Calculated properties

In the lab, I2Zr (α (β-MoTe2 type), P21/m) shows a band gap of 0.1 eV (approximate, electrical).
Q: What does HSE06+D3 give for I2Zr (P63/mmc, no. 194)?
A: The calculated minimum direct band gap is 1.65 eV, the ρ_calc is 6.68 g/cm^3 and the energy relative to competing phases is 8 meV per atom.

Q: What does r2SCAN meta-GGA give for Cs2In2O3 (Pnc2, no. 30)?
A: The high-frequency dielectric constant ε∞ (r2SCAN) is 4.61.

Q: What does r2SCAN+rVV10 give for the (100) surface of CsW(O2)F5 (C2)?
A: The surface energy is 0.2 J/m^2.

Task: estimate the r2SCAN meta-GGA result for Ni3Si2 (P-3m1, no. 164).
Answer: volume 12 Å³ per atom

Q: What does r2SCAN meta-GGA give for AlRh4Sc3 (R-3m, no. 166)?
A: The ΔHf is -1.1 eV per atom.

Task: estimate the r2SCAN meta-GGA result for CdSiTe4Zn (I-4, no. 82).
Answer: volume 33 Å³ per atom

Task: estimate the Boltzmann equation in PET-MAD, on a structure that the potential relaxed and DFT didn't result for BaHf2HgO12Sr2Zr2 (C2, no. 5) (temperature: 300).
Answer: average lattice thermal conductivity at 300 K from the Boltzmann transport equation with a machine-learned potential 1.75 W m-1 K-1, largest principal value of the lattice thermal conductivity tensor at 300 K (machine learning interatomic potential, phonon BTE) 1.84 W m-1 K-1, phonon thermal conductivity κph in the direction where it is lowest, from the Boltzmann equation with an ML potential at 300 K 1.65 W m-1 K-1, lattice thermal conductivity anisotropy ratio κ_max/κ_min at 300 K (BTE, machine-learned potential) 1.11, directionally averaged lattice thermal conductivity κL of the isotopically pure crystal at 300 K from the phonon BTE with an ML potential 1.76 W m-1 K-1 and MLIP-BTE average phonon linewidth normalized by frequency at 300 K 5.18 %

Q: What does r2SCAN meta-GGA give for AlAsGe (P3m1, no. 156)?
A: The ΔHf is -0.4 eV per atom.

Q: What does r2SCAN meta-GGA give for the (111) PdRb2 surface (Fm-3m, no. 225)?
A: The surface energy is 0.1 J/m^2.

Task: estimate the rev-vdW-DF2 result for Au4Cs (Fmmm, no. 69).
Answer: net magnetic moment μ 0.0 Bohr magnetons per atom

Q: What does r2SCAN+rVV10 give for CaTe2Tl2 (R-3m, no. 166)?
A: The shear modulus μ is 16 GPa and the E-modulus is 40 GPa.

Task: estimate the r2SCAN+rVV10 result for hexagonal BaSe3Zr.
Answer: ρ_calc 5.45 g/cm^3, energy relative to competing phases 76 meV per atom, cohesive energy 5.15 eV per atom and total DOS at the Fermi energy 0.04 per eV per atom

Task: estimate the HSE06 hybrid DFT result for Ag2CuTaTe4 (P-42m, no. 111).
Answer: volume 32 Å³ per atom

Task: estimate the r2SCAN meta-GGA result for Ga4HgO8Zn (F-43m, no. 216).
Answer: ΔHf -1.8 eV per atom

In experiments on BS (rhombohedral (r-BS), R-3m), the optical gap is 3.1 eV (powder, absorption onset at 400 nm, p-type, UV-vis absorption).
Q: What does HSE06 hybrid DFT give for BS (P2/m)?
A: The calculated bandgap energy is 3.6 eV.

Q: What does HSE06 hybrid DFT give for AlGe2As (I-42d)?
A: The calculated bandgap energy is 0.8 eV.

Task: estimate the phonons alone in r2SCAN, at 300 K result for B2C2Y (P4/mbm, no. 127) (spin-orbit: if heavy).
Answer: electron-phonon resistivity ρe-ph at T = 300 K 16.88 μΩ cm and electron mean free path λ at 300 K (r2SCAN, with any SOC correction) 9.9 nm

Q: What does r2SCAN+rVV10 give for Ba2K2Te3 (R-3m, no. 166)?
A: The volume is 40 Å³ per atom.

Q: What does r2SCAN+rVV10 give for the (10-17) surface of Sc2SnTe (R-3m)?
A: The electron work function is 4.4 eV.

Q: What does r2SCAN meta-GGA give for the (021) GdNbO3 surface (Pca21, no. 29) (remark: may be polar)?
A: The surface energy is 1.7 J/m^2.

Q: What does r2SCAN meta-GGA give for ScCo2B2 (I4/mmm)?
A: The ρ_calc is 6.07 g/cm^3, the energy relative to competing phases is -11 meV per atom, the cohesive energy is 5.71 eV per atom and the total DOS at the Fermi energy is 0.36 per eV per atom.

Task: estimate the r2SCAN+U result for FeO4Sb (P21/c, no. 14).
Answer: ΔHf -1.7 eV per atom

Q: What does a learned potential, harmonic, on a structure that the potential relaxed and DFT didn't give for Br5Na2Sb (P-1, no. 2)?
A: The lowest Γ-point optical phonon frequency from a machine-learned potential (negative if imaginary) is 20 1/cm, the highest Γ-point phonon frequency without LO-TO splitting (machine-learning potential) is 257 1/cm, the MLIP-predicted frequency of the softest cell-doubling mode (negative for an unstable mode) is 10 1/cm, the wavenumber of the largest imaginary mode from a machine-learned force field (written as negative, 0 if absent) is 0 1/cm, the highest phonon frequency from a machine-learned interatomic potential is 265 1/cm and the average vibrational frequency calculated with a machine-learned force field is 108 1/cm.

Task: estimate the HSE06 hybrid DFT result for Tl4BaTe7 (C2).
Answer: calculated minimum direct band gap 0.44 eV and bandgap calculated with spin–orbit coupling (SOC) 0.33 eV